Simulation summary

Within PET-OMAD-S (machine-learned potential), ZrTaN2 in Pmma is found to have a formation energy of -1.60 eV per atom.
RbCuSe in P6₃/mmc, no. 194 was studied in TASK, where its hole mass (harmonic mean over directions) equals 0.318 m_e.